Calculated properties

The etch step *ZnF + HCl(g) → *ZnF-Cl + H (on 1 F) (HCl splitting its H-Cl bond) on fluorinated wurtzite ZnO(0001), with 5.6 bridging F per nm² (at a site with one O that starts bonded to Zn at 1.94, Zn at 2.01, Zn at 2.04 and Zn at 2.05 Å, 1.08 nm² cell) was studied in r²SCAN+rVV10 (remark: the polar slab has an unscreened field), where its new Zn-Cl bond length in the product equals 2.54 Å.